Calculated properties

C10H6N2O4S2 (P21/c) was studied in r²SCAN+rVV10, where its C 2p PDOS per atom integrated over occupied states equals 2.3, its band center ε_2p − E$_{VBM}$ of occupied C states equals -6.21 eV, its H 1s PDOS per atom integrated over occupied states equals 0.6, its band center ε_1s − E$_{VBM}$ of occupied H states equals -5.71 eV, its O 2p PDOS per atom integrated over occupied states equals 4.6 and its band center ε_2p − E$_{VBM}$ of occupied O states equals -4.30 eV. Sc$_3$Ga$_2$Al (P4/mmm) was studied in r2SCAN meta-GGA, where its Sc 3d PDOS per atom integrated over occupied states equals 2.0, its Sc 3d-band center vs. E$_F$ (occupied states) equals -1.99 eV, its Ga 4s PDOS per atom integrated over occupied states equals 1.2, its Ga 4s-band center vs. E$_F$ (occupied states) equals -6.85 eV, its Ga 4p PDOS per atom integrated over occupied states equals 2.4 and its Ga 4p-band center vs. E$_F$ (occupied states) equals -2.79 eV. Within r²SCAN+rVV10, SnSbSe$_3$ (R3m) is found to have a Se 4p PDOS per atom integrated over occupied states of 4.4 and a Se 4p-band center vs. E$_F$ (occupied states) of -3.16 eV. Rb$_2$Na$_3$InBr$_6$ (C2/m) was studied in r²SCAN+rVV10, where its Rb 4p PDOS per atom integrated over occupied states equals 6.0, its band center ε_4p − E$_{VBM}$ of occupied Rb states equals -10.19 eV, its In 5s PDOS per atom integrated over occupied states equals 1.9, its band center ε_5s − E$_{VBM}$ of occupied In states equals -2.43 eV, its In 5p PDOS per atom integrated over occupied states equals 0.9 and its Br 4p PDOS per atom integrated over occupied states equals 5.7. TiAgAl (Cmcm) was studied in r2SCAN meta-GGA, where its Ti 3d PDOS per atom integrated over occupied states equals 3.0, its Ti 3d-band center vs. E$_F$ (occupied states) equals -1.38 eV, its Ag 4d PDOS per atom integrated over occupied states equals 9.7, its Ag 4d-band center vs. E$_F$ (occupied states) equals -5.71 eV, its Al 3p PDOS per atom integrated over occupied states equals 2.6 and its Al 3p-band center vs. E$_F$ (occupied states) equals -3.17 eV. AuGaO2 (P63/mmc) was studied in r2SCAN meta-GGA, where its O 2p PDOS per atom integrated over occupied states equals 4.9 and its band center ε_2p − E$_{VBM}$ of occupied O states equals -5.18 eV. La$_2$Zr$_3$Ge$_4$ (P2$_1$/c) was studied in r2SCAN meta-GGA, where its La 5d PDOS per atom integrated over occupied states equals 2.3, its La 5d-band center vs. E$_F$ (occupied states) equals -2.14 eV, its La 4f PDOS per atom integrated over occupied states equals 0.2, its La 4f-band center vs. E$_F$ (occupied states) equals -1.52 eV, its Zr 4d PDOS per atom integrated over occupied states equals 3.0 and its Zr 4d-band center vs. E$_F$ (occupied states) equals -1.68 eV. Nb$_6$ZnSn (Cmmm) was studied in r2SCAN meta-GGA, where its Sn 5p PDOS per atom integrated over occupied states equals 3.0 and its Sn 5p-band center vs. E$_F$ (occupied states) equals -3.35 eV. Within r2SCAN meta-GGA, LiAgAl (P3m1) is found to have an Ag 4d PDOS per atom integrated over occupied states of 9.8, an Ag 4d-band center vs. E$_F$ (occupied states) of -5.81 eV, an Al 3p PDOS per atom integrated over occupied states of 2.7 and an Al 3p-band center vs. E$_F$ (occupied states) of -3.15 eV. Within r2SCAN meta-GGA, La2Rh5P2 (P4/mmm) is found to have a P 3p PDOS per atom integrated over occupied states of 3.4 and a P 3p-band center vs. E$_F$ (occupied states) of -4.93 eV. Within r²SCAN+rVV10, Co(BC$_4$N$_4$)$_2$·2H$_2$O (C2) is found to have an O 2p PDOS per atom integrated over occupied states of 5.1, a band center ε_2p − E$_{VBM}$ of occupied O states of -4.87 eV, a N 2p PDOS per atom integrated over occupied states of 3.5, a band center ε_2p − E$_{VBM}$ of occupied N states of -4.18 eV, a H 1s PDOS per atom integrated over occupied states of 0.4 and a band center ε_1s − E$_{VBM}$ of occupied H states of -8.13 eV. Np$_3$HfZr$_2$N$_6$ (C2/m) was studied in r2SCAN meta-GGA, where its Zr 4d PDOS per atom integrated over occupied states equals 2.3, its Zr 4d-band center vs. E$_F$ (occupied states) equals -3.66 eV, its N 2p PDOS per atom integrated over occupied states equals 4.0 and its N 2p-band center vs. E$_F$ (occupied states) equals -4.38 eV. HfTiSi$_2$ (Pmc2$_1$) was studied in r2SCAN meta-GGA, where its Hf 5d PDOS per atom integrated over occupied states equals 3.4, its Hf 5d-band center vs. E$_F$ (occupied states) equals -2.81 eV, its Ti 3d PDOS per atom integrated over occupied states equals 3.0, its Ti 3d-band center vs. E$_F$ (occupied states) equals -1.91 eV, its Si 3p PDOS per atom integrated over occupied states equals 2.9 and its Si 3p-band center vs. E$_F$ (occupied states) equals -4.07 eV. Within r2SCAN meta-GGA, MgZr2Cu (P4mm) is found to have a Zr 4d PDOS per atom integrated over occupied states of 3.2, a Zr 4d-band center vs. E$_F$ (occupied states) of -1.57 eV, a Cu 3d PDOS per atom integrated over occupied states of 9.7 and a Cu 3d-band center vs. E$_F$ (occupied states) of -3.32 eV. Within r²SCAN+U+rVV10, RbCu$_2$MnCl$_8$ (P$\bar{1}$) is found to have a Cl 3p PDOS per atom integrated over occupied states of 5.5 and a band center ε_3p − E$_{VBM}$ of occupied Cl states of -2.42 eV. Be$_3$Fe$_4$Si$_3$O$_{12}$Se (P2) was studied in r²SCAN+U, where its Fe 3d PDOS per atom integrated over occupied states equals 6.2, its band center ε_3d − E$_{VBM}$ of occupied Fe states equals -3.47 eV, its Si 3p PDOS per atom integrated over occupied states equals 0.9, its band center ε_3p − E$_{VBM}$ of occupied Si states equals -5.98 eV, its O 2p PDOS per atom integrated over occupied states equals 5.2 and its band center ε_2p − E$_{VBM}$ of occupied O states equals -4.52 eV.